Computed values

Task: estimate the DFT-r2SCAN result for tetragonal Ba2AgTeO6 (I4/m).
Answer: field gradient Vzz (Te) -9.88 ×10²¹ V/m² and field gradient's asymmetry (Te) 0.11

Task: estimate the DFT-r2SCAN result for orthorhombic ordered SrGa0.5Al1.5 (Pmm2).
Answer: field gradient Vzz (Ga) 5.44 ×10²¹ V/m², field gradient's asymmetry (Ga) 0.04, quadrupole coupling size (Ga) 22.5 MHz and highest NQR line (Ga) 11.3 MHz

Task: estimate the DFT-r2SCAN result for orthorhombic NbVMn2 intermetallic (Pmma).
Answer: field gradient Vzz (Nb) 1.05 ×10²¹ V/m², field gradient's asymmetry (Nb) 0.44, quadrupole coupling size (Nb) 8.15 MHz, highest NQR line (Nb) 1.34 MHz, field gradient Vzz (V) 0.40 ×10²¹ V/m² and field gradient's asymmetry (V) 0.13

Q: What does DFT-r2SCAN give for tetragonal Ba2Au4Zn3Sn intermetallic (P-4m2)?
A: The field gradient Vzz (Ba) is -1.68 ×10²¹ V/m², the field gradient's asymmetry (Ba) is 0.04, the quadrupole coupling size (Ba) is 9.61 MHz, the highest NQR line (Ba) is 4.81 MHz, the field gradient Vzz (Sn) is -6.67 ×10²¹ V/m² and the field gradient's asymmetry (Sn) is 0.00.

Q: What does DFT-r2SCAN give for Zr4GeSb7 (Pm)?
A: The field gradient Vzz (Ge) is -17.3 ×10²¹ V/m², the field gradient's asymmetry (Ge) is 0.05, the quadrupole coupling size (Ge) is 82.0 MHz and the highest NQR line (Ge) is 13.7 MHz.

Q: What does DFT-r2SCAN give for PdCr2Se4 (Fd-3m)?
A: The field gradient Vzz (Pd) is 0.00 ×10²¹ V/m², the field gradient Vzz (Cr) is -0.83 ×10²¹ V/m², the field gradient's asymmetry (Cr) is 0.00, the quadrupole coupling size (Cr) is 3.00 MHz, the highest NQR line (Cr) is 1.50 MHz and the field gradient Vzz (Se) is 8.77 ×10²¹ V/m².

Task: estimate the r2SCAN+U result for NaCeCu2F8 (I422).
Answer: field gradient Vzz (Na) 0.198 ×10²¹ V/m², field gradient's asymmetry (Na) 0.22, quadrupole coupling size (Na) 0.497 MHz, highest NQR line (Na) 0.251 MHz, field gradient Vzz (Cu) -13.1 ×10²¹ V/m² and field gradient's asymmetry (Cu) 0.03

Q: What does DFT-r2SCAN give for YAg6Zn6 (Immm)?
A: The field gradient Vzz (Y) is -1.88 ×10²¹ V/m² and the field gradient's asymmetry (Y) is 0.06.